{"formula": "Ta3Nb", "sg": "P4/mmm, tetragonal", "xc": "r2SCAN meta-GGA", "remark": "metallic, and in good metals electrons carry most of the heat", "bulk/shear modulus ratio": 3.39, "compressional wave velocity [km s⁻¹]": 4.32, "transverse acoustic velocity [km s⁻¹]": 1.99, "average speed of sound [km s⁻¹]": 2.24, "Debye temperature θD [K]": 254, "minimum lattice thermal conductivity κ_min [W/mK]": 0.67, "observed": "Nb0.25Ta0.75 (alloy, Im-3m): Debye temperature = 260 K"}
{"formula": "K6CdTe4", "sg": "P6_3mc, hexagonal", "xc": "r2SCAN+rVV10", "bulk/shear modulus ratio": 2.22, "compressional wave velocity [km s⁻¹]": 2.76, "transverse acoustic velocity [km s⁻¹]": 1.47, "average speed of sound [km s⁻¹]": 1.64, "Debye temperature θD [K]": 143, "minimum lattice thermal conductivity κ_min [W/mK]": 0.27}
{"formula": "ScCo6Ge4", "sg": "P-6m2, hexagonal", "xc": "r2SCAN meta-GGA", "remark": "metallic, and in good metals electrons carry most of the heat", "bulk/shear modulus ratio": 2.06, "compressional wave velocity [km s⁻¹]": 5.64, "transverse acoustic velocity [km s⁻¹]": 3.07, "average speed of sound [km s⁻¹]": 3.42, "Debye temperature θD [K]": 434, "minimum lattice thermal conductivity κ_min [W/mK]": 1.2}
{"formula": "La8PtIn2", "sg": "C2/m", "xc": "r2SCAN meta-GGA", "remark": "metallic, and in good metals electrons carry most of the heat", "bulk/shear modulus ratio": 2.74, "compressional wave velocity [km s⁻¹]": 2.96, "transverse acoustic velocity [km s⁻¹]": 1.47, "average speed of sound [km s⁻¹]": 1.65, "Debye temperature θD [K]": 154, "minimum lattice thermal conductivity κ_min [W/mK]": 0.33}